the gas-phase dissociative ionization e⁻ + GaCl3(PH3) → GaCl3 + PH3⁺ + 2 e⁻ was studied in B2GP-PLYP-D3(BJ)//ωB97X-D3(BJ) (remark: not checked against measurements), where its minimum energy thermochemically required for the reaction at 0 K equals 10.45 eV.
Within ωB97M-V//ωB97X-D3(BJ), the IrF(OH) + F⁻ channel of DEA to gaseous IrF2(OH) (remark: not checked against measurements) is found to have a minimum energy thermochemically required for the reaction at 0 K of 0.03 eV.
the formation of the GaClI⁺/I⁻ ion pair in electron collisions with free GaClI2 molecules was studied in PBE0-D3(BJ)//ωB97X-D3(BJ) (remark: not checked against measurements), where its minimum energy thermochemically required for the reaction at 0 K equals 7.62 eV.
Within ωB97M-V//ωB97X-D3(BJ), the reaction BH2(OH)(g) + e⁻ → BH2⁺(g) + OH⁻(g) + e⁻ (remark: not checked against measurements) is found to have a minimum energy thermochemically required for the reaction at 0 K of 12.98 eV.
dissociative electron attachment to gas-phase Mg(SiH3)Cl yielding Mg(SiH3)⁻ + Cl was studied in CCSD(T)//ωB97X-D3(BJ) (remark: not checked against measurements), where its minimum energy thermochemically required for the reaction at 0 K equals 3.56 eV.
the gas-phase dissociative electron attachment e⁻ + MnMe(CO) → Mn(CO) + CH3⁻ was studied in r2SCAN-D4//ωB97X-D3(BJ) (remark: not checked against measurements; a structure keeps a stray imaginary mode; a ligand is only loosely held, with no true bond), where its minimum energy thermochemically required for the reaction at 0 K equals 2.96 eV.
Within PBE0-D3(BJ)//ωB97X-D3(BJ), the gas-phase dissociative ionization e⁻ + AlMe2(iBu) → AlMe(iBu)⁺ + CH3 + 2 e⁻ (remark: not checked against measurements) is found to have a minimum energy thermochemically required for the reaction at 0 K of 9.18 eV.
the gas-phase dissociative ionization e⁻ + Ca(OH)2 → Ca(OH) + OH⁺ + 2 e⁻ was studied in ωB97M-V//ωB97X-D3(BJ) (remark: not checked against measurements), where its minimum energy thermochemically required for the reaction at 0 K equals 17.66 eV.
Within B2GP-PLYP-D3(BJ)//ωB97X-D3(BJ), the gas-phase dissociative ionization e⁻ + GeCl3(OSiMe3) → GeCl3 + OSiMe3⁺ (rearranged) + 2 e⁻ (remark: not checked against measurements) is found to have a minimum energy thermochemically required for the reaction at 0 K of 10.46 eV.
the process CaO(g) + e⁻ → Ca(g) + O⁺(g) + 2e⁻ was studied in r2SCAN-D4//ωB97X-D3(BJ) (remark: not checked against measurements), where its minimum energy thermochemically required for the reaction at 0 K equals 18.41 eV.
Within PBE0-D3(BJ)//ωB97X-D3(BJ), the gas-phase dissociative ionization e⁻ + HfCl3(NMe2) → HfCl2(NMe2) + Cl⁺ + 2 e⁻ (remark: not checked against measurements) is found to have a minimum energy thermochemically required for the reaction at 0 K of 18.21 eV.
Within B2GP-PLYP-D3(BJ)//ωB97X-D3(BJ), the gas-phase dissociative ionization e⁻ + SiH2(NEt2)2 → SiH2(NEt2) + NEt2⁺ (rearranged) + 2 e⁻ (remark: not checked against measurements) is found to have a minimum energy thermochemically required for the reaction at 0 K of 9.00 eV.
the gas-phase dissociative ionization e⁻ + ZrH3Cl → ZrH3⁺ + Cl + 2 e⁻ was studied in B2GP-PLYP-D3(BJ)//ωB97X-D3(BJ) (remark: not checked against measurements), where its minimum energy thermochemically required for the reaction at 0 K equals 12.75 eV.
Within B2GP-PLYP-D3(BJ)//ωB97X-D3(BJ), the gas-phase dissociative ionization e⁻ + HfCpCl3 → HfCl3⁺ + Cp + 2 e⁻ (remark: not checked against measurements) is found to have a minimum energy thermochemically required for the reaction at 0 K of 12.45 eV.
Within r2SCAN-D4//ωB97X-D3(BJ), the gas-phase DI channel e⁻ + CrO2I2 → 2e⁻ + CrOI2⁺ + O (remark: not checked against measurements; the double hybrid and the other functionals disagree; a ground state's spin is unsure) is found to have a minimum energy thermochemically required for the reaction at 0 K of 14.34 eV.
Within r2SCAN-D4//ωB97X-D3(BJ), the reaction InH2(PH3)(g) + e⁻ → InH2(g) + PH3⁺(g) + 2e⁻ (remark: not checked against measurements) is found to have a minimum energy thermochemically required for the reaction at 0 K of 10.07 eV.